compound; space group; case; theory; magnetic moment [μ_B/atom]
orthorhombic FeTe; Cmcm; on the lattice of VTe; r²SCAN; 0.0
orthorhombic Gd3Pb7; Cmmm; on the lattice of Gd3Sn7; r²SCAN; 2.1
monoclinic C4H14Br2CoN2O6; P21/c; -; HISS; 0.1
orthorhombic Cr5Co; Cmmm; -; LDA; 0.4